Calculated properties

H loss from PH₃* to give PH₂* and H* on the Si-terminated (101̄1) facet of hexagonal-phase MoSi₂ / harmonic transition-state theory on RPBE//rev-vdW-DF2 (remark: the surface itself rearranges) / 300 °C reverse rate constant per site at unit coverages, log10(k/s⁻¹): 2.1
m-HfO₂, pair made of Hf-site W and Hf-site Zr, charge +1, spin 1/2, about C1 symmetry / PBEsol on HSE06 geometries / summed spin population Σρ(Hf): 0.06 electrons / summed spin population Σρ(O): 0.25 electrons / summed spin population Σρ(W): 0.69 electrons / summed spin population Σρ(Zr): 0.00 electrons
Ti₅Si₃ in P6₃/mcm, Si-site Be / RPBE on r²SCAN geometries (remark: not checked against measurements) / Be impurity formation energy, referenced to bulk Be and bulk Si: 1.84 eV
gaseous Ga(N(CH3)2)(C2H5)2 / ωB97X-D3(BJ) / dipole moment: 0.09 D
the reaction AlH(CH3)2* → AlH(CH3)* + CH3* on Al/Sc-terminated Al3Sc(111) precovered with 5.2 I per nm², 1.16 nm² cell / RPBE//rev-vdW-DF2 (remark: an adsorbed state may be short-lived; only an estimate, as no saddle converged) / activation energy (E_a) relative to the adsorbed reactant state: 1.06 eV
α-cristobalite SiO₂(101) surface with 4.9 OCH₃ groups per nm², surface C atom (bonded to 3 H, and to C of the adsorbate; 0.4 Å above the adsorbate-free surface's top heavy atom) beside reacted AlMe2Cl (split into CH3AlCl (on O) and C2H6 (with CH3 from the slab, with no bond to the surface)), coverage 0.61 per nm² / HSE06 ΔSCF on r²SCAN+rVV10 geometries (remark: its lab check passed, but had no case like this; other products may be lower) / E_B(C 1s) (adsorbate-free surface E_vac = 0, calibrated to one experimental line): 288.71 eV
vacancy-compensated La-doped HfO₂ (monoclinic, P21/c) with 12.5% La on cation sites and 3.12% vacancies on O sites, clamped to the polar phase's (001) plane at +2% biaxial strain, in its own lowest orientation, one quasi-random Hf28La4O62 cell / r²SCAN+rVV10 / average volume per cation: 35.77 Å3 / σ_in-plane, mean (+ tensile, − compressive): 0.2 GPa
clean (010) face of orthorhombic NiSi (Pnma, shortest axis b), surface Si atom (bonded to 4 Ni and Si, and to Cl of the adsorbate; 0.1 Å above the adsorbate-free surface's top heavy atom; one of 2 alike) beside reacted WCl5 (split into Cl4W (on Ni and Si) and Cl (on Si)), coverage 0.89 per nm² / PBEsol ΔSCF on r²SCAN+rVV10 geometries (remark: its lab check passed, but had no case like this; the thin slab distorts; the surface is metastable, as it has a lower form; other products may be lower) / E_B(Si 2p3/2) (E_F = 0, calibrated to one experimental line): 100.00 eV / Si 2p3/2 chemical shift referenced to the substrate's own Si 2p3/2 line: 0.23 eV
second transition state of attack by aqueous HF with H₃O⁺ on the SiGe model cluster Si(OH)₃-GeH₃ (Si–Ge cleavage pathway), 3 further explicit waters, etchant at 1 mol/L, its parts already together, associative path; at this point: Si-Ge breaks / B3LYP-D4/C-PCM / interatomic distance r(Si-Ge) for the bond to the departing group: 3.214 Å / imaginary frequency (absolute value): 84 cm-1
Ta(CH₃)₃Cl₂* dissociation to Ta(CH₃)₂Cl₂* and CH₃* on the Si-terminated TaSi₂(101̄2) surface at a precoverage of 6.5 I nm⁻², 1.53 nm² cell / r²SCAN+rVV10//rev-vdW-DF2 (remark: the same calculation in rev-vdW-DF2 missed its lab check on clean surfaces' barriers; the surface itself rearranges; the layer rearranges into a higher form than its reference, and a lower one may exist; the search may have missed a lower arrangement of the layer; only an estimate, as no saddle converged) / transition-state energy referenced to the vapor-phase reactant: 1.28 eV
diamond cubic Si in Fd-3m, Au on Si's site next to interstitial Si, net spin 1 μB at charge 0 and 0 μB at charge -1, in a metastable form at charge -1 / r²SCAN (remark: it has rearranged away from the named sites; one charge is never the lowest (negative U); one charge would lose its carrier to a band; such barriers missed their lab check, and real ones can be far lower) / E_b,n (classical, CC diagram, q = 0 before capture): 0.01 eV / Marcus electron-capture barrier, q = 0: 0.01 eV
(0001)-oriented beta-Si₃N₄ with surface concentrations of 6.0 NH₂/nm2 and 6.0 NH/nm2, reaction N-Ti(NH2)(NMe2)2* + NH3 → N-Ti(NH2)2(NMe2)* + HNMe2 (co-reactant's ligand exchange; following N-H* + Ti(NMe2)4 → N-Ti(NMe2)3* + HNMe2 and then N-Ti(NMe2)3* + NH3 → N-Ti(NH2)(NMe2)2* + HNMe2; the grafted Ti is bonded to one NH of the surface), 1.50 nm² cell / rev-vdW-DF2//r²SCAN+rVV10 (remark: not checked against measurements) / energy of adsorption of the unreacted species (exothermic taken as negative): -0.31 eV / reaction energy with reactants and products at infinite separation: 0.30 eV / reaction energy from separated reactants to separated products at the most favorable site found: 0.20 eV / ΔE (separated reactants → adsorbed products, before desorption): 0.31 eV / energy of desorption of the volatile reaction product: -0.01 eV
the aqueous cleavage of the Ge-O bond of GeH(GeH3)2-OH (a cluster model of germanium) by water, 3 further explicit waters, in pure water, associative path / r²SCAN-D4/SMD//B3LYP-D4 (remark: this method missed its lab check) / maximum Gibbs energy rise from the reactants or any minimum to a later transition state at 25 °C: 91.5 kJ/mol / log10 of the per-bond transition state theory rate in s⁻¹ at 25 °C in pure H2O: -3.2
zinc-blende BN, B self-interstitial, net spin 1 μB at charge 0 and 0 μB at charge -1 / HSE06 (remark: such energies were too low in their lab check) / vertical luminescence energy for conduction-band electron capture, initial defect charge 0: 0.82 eV / vertical photoionisation energy for electron release from charge state -1: 1.83 eV / vertical photoluminescence energy for hole capture at charge -1: 3.96 eV / vertical valence-band-to-defect transition energy, initial charge 0: 4.97 eV
amorphous In-Zn-O with In:Zn = 1:1, O atom (bonded to 3 In and 1 Zn; 3.93 Å from the defect) at an O vacancy with one H 3.6 Å away (charge -1; as H on metal; the missing O was bonded to 1 In and 3 Zn; the metals nearest to the vacant site are In at 2.0 Å, Zn at 2.1 Å, In at 2.4 Å, In at 2.6 Å and Zn at 3.1 Å) / LAK on r²SCAN geometries (remark: such values missed their lab check; a learned potential made the glass; it may ionize in a larger cell; metals trap two of the electrons, and in HSE06 such forms are almost never as stable as charge +1) / nuclear quadrupole coupling constant C_Q of ¹⁷O: -1.68 MHz
gas-phase protolysis Cu(P(CH3)3)Cp + N2H4 → Cu(P(CH3)3)(NH2NH) + CpH / r²SCAN-D4//ωB97X-D3(BJ) (remark: the same calculation in ωB97M-V missed its lab check on activation energies; the saddle lies below the separated products) / activation enthalpy at 298 K relative to the separated reactants on the singlet surface: 75.2 kJ/mol
bare Mo(110), band of the C-C stretch of CH bonded to two C and Mo (mixed with the bend of CH bonded to two C and Mo; the highest in wavenumber of 3 such; one mode per cell) at the reacting site after the step C5H5* → C5H4* + H* (earlier: Cp is adsorbed alone), 1.1 nm² cell / PBEsol (remark: the product may have lower forms) / mean internuclear distance r of the bonds taking part in the stretch: 1.441 Å
the aqueous cleavage of the Si-As bond of SiF3-AsH2 (a cluster model of arsenic-doped silicon) by HF, 3 further explicit waters, etchant at 1 mol/L, associative path / PBE0-D3(BJ)/SMD//B3LYP-D4 (remark: this method missed its lab check; in ωB97M-V/SMD it lies below a neighboring minimum, so is no barrier from that side) / ΔG_TS1 referenced to the separate reactants (Si–F bond making and H transfer, T = 25 °C): 35.2 kJ/mol
V_S + 2F defect close to the a-Al₂O₃/1L-MoS₂ interface, 1.5 Å into the monolayer MoS2 from interface 1 / HISS (remark: one site in one model; shallow levels aren't counted; includes a wider rearrangement of the stack; its depth differs with its charge) / energetically favored charge state with E_F at the top of the valence band of monolayer MoS₂: 0.00 e / lowest-energy charge state when the Fermi level is at the conduction band edge of the MoS₂ monolayer: -1 e
HBr adsorbed on OH-terminated amorphous Ta₂O₅ (4.7 OH nm⁻²), coverage 0.79 per nm², intact / r²SCAN+rVV10 (remark: one small patch, and a learned potential made the glass; the surface is metastable, as it has a lower form; at best metastable, as a reacted form is lower in r2SCAN+rVV10) / Q_Bader(adsorbate), net: -0.02 e / vacuum level shift upon adsorption: 0.32 eV
H₂O₂-mediated Al–O bond scission in the Al₂O₃ model cluster AlCl₂(H₂O)-OAl(OH)₂(H₂O) in water without cleavage of the etchant's O–O bond, 3 further explicit waters, etchant at 1 mol/L, a path on which the metal first binds the new group / ωB97M-V/C-PCM//B3LYP-D4 (remark: this method missed its lab check; includes the metal's uptake of water; the metal may hold too few waters; forms with a further bridge, which can be much lower, were left out) / ΔG of the reactant complex vs. separated reactants (25 °C): -47.6 kJ/mol / ΔG_TS1 referenced to the separate reactants (Al–O bond making and H transfer, T = 25 °C): -4.8 kJ/mol / Gibbs free energy of the intermediate (bond intact, new non-water ligand on the metal) relative to the separated reactants at 25 °C: -39.5 kJ/mol / relative free energy of TS2 at 25 °C (Al-O cleavage, separated reactants taken as zero): 8.1 kJ/mol / Gibbs free energy of the product complex relative to the separated reactants at 25 °C: -16.8 kJ/mol
reaction HCOOH* → CHOH* + O* on Ir(211) precovered with 1.6 hfac per nm², 1.82 nm² cell, hfac: hexafluoroacetylacetonate / rev-vdW-DF2 (remark: not checked against measurements) / ΔE of reaction with adsorbates at infinite separation: -0.11 eV
reaction Al(CH3CH(CH2)CH3)2(hfac)* → Al(CH3CH(CH2)CH3)(hfac)* + CH3CH(CH2)CH3* on Al/Cu-terminated θ-CuAl2(101), hfac: hexafluoroacetylacetonate / RPBE//rev-vdW-DF2 (remark: this method puts whole depositions too far uphill; the surface itself rearranges) / ΔE of reaction with adsorbates at infinite separation: -0.72 eV
substitutional Pt on the Ti site in amorphous TiSi, mean over sites / r²SCAN (remark: not checked against measurements; a learned potential made the glass; sites were chosen for an easy hop of the host's atom) / migration energy for exchange with a neighbouring Ti vacancy: 0.64 eV
zircon-type HfSiO₄, pair made of Si-site P and an interstitial H atom, charge -1, spin 1/2, about C1 symmetry, nucleus: Si with 4 O at 1.63 to 1.64 Å, 3.32 Å from the atom with the most spin / HSE06 (remark: this charge is never the stable one; the isotropic part lacks core polarization) / eigenvalue of A(²⁹Si) closest to zero: 0.05 MHz / ²⁹Si principal hyperfine coupling constant (intermediate in magnitude): 3.43 MHz / ²⁹Si A-tensor eigenvalue of greatest magnitude: 3.50 MHz
non-crystalline In–Ga–Zn oxide with [In]:[Ga]:[Zn] = 3:2:1, O atom (bonded to 1 In, 1 Ga and 1 Zn; 3.24 Å from the defect) at an O vacancy holding one H (charge +1; as H on metal; the missing O was bonded to 1 In, 2 Ga and 1 Zn; nearest metals Ga at 1.8 Å, In at 2.0 Å, Ga at 2.6 Å, Zn at 3.1 Å and Ga at 3.2 Å) / HSE06 on r²SCAN geometries (remark: such values missed their lab check; a learned potential made the glass; the sign means little, as η is near 1) / nuclear quadrupole coupling constant C_Q of ¹⁷O: 4.74 MHz
amorphous In-Ga-O with In:Ga = 3:1, O atom (bonded to 3 In and 1 Ga; 3.09 Å from the defect) at an O vacancy (charge 0; the missing O was bonded to 2 In and 2 Ga; nearest metals Ga at 1.7 Å, In at 2.3 Å, Ga at 2.4 Å, In at 2.5 Å and Ga at 3.5 Å) / LAK on r²SCAN geometries (remark: such values missed their lab check; a learned potential made the glass; the structure isn't a minimum in HSE06; it may ionize in a larger cell) / nuclear quadrupole coupling constant C_Q of ¹⁷O: 2.78 MHz
Ru(hfac)2(CO)2 adsorbed on Ru(0001) precovered with 12.6 Si per nm², 1.59 nm² cell, hfac: hexafluoroacetylacetonate / optB88-vdW//rev-vdW-DF2 (remark: the same calculation in rev-vdW-DF2 missed its lab check on clean surfaces; an adsorbed state may be short-lived; the layer has a lower arrangement that the search missed; the search may have missed a lower arrangement of the layer) / adsorption energy, with more negative values meaning stronger binding: -1.47 eV
a free-standing (001) film of 6 cation layers cut from polar orthorhombic (Pca21) ZrO2, polar axis c, 1×2 cell, with 2 × (OH⁻ added on the positive face and H⁺ added on the negative face), doped with 1 N for O and 1 F for O per 53 Å² cell, dopants in the middle layers / r²SCAN+rVV10 (remark: not checked against measurements) / distance between the closest pair of F and N atoms: 3.34 Å / average bond vector change in regions remote from the dopants: 0.03 Å
orthorhombic Sb2Se3 in Pnma, Hf on Sb's site, on the 4c site with 5 Se neighbours at a mean 2.84 Å / r²SCAN+rVV10 with HSE06 band edges (remark: this method missed its lab check) / highest stable charge state: 1 e / minimum stable charge state: -1 e
combined attack of H₃PO₄ and H₃O⁺ on a Si(OSiH₃)₃-OSiH₃ cluster representing SiO₂ with Si–O bond rupture in aqueous medium, 3 further explicit waters, etchant at 1 mol/L, its parts already together, an alternative to the lowest path found, associative path / ωB97M-V/C-PCM//B3LYP-D4 (remark: this method missed its lab check) / maximum Gibbs energy rise from the reactants or any minimum to a later transition state at 25 °C: 94.1 kJ/mol
layered hexagonal (held flat) AlN with Zn on 4.17% of the cation sites and O on 4.17% of the anion sites, stress-free, one quasi-random Al46Zn2N46O2 cell / r²SCAN (remark: the same calculation in HSE06 missed its lab check) / computed energy gap (counting any defect levels): 3.81 eV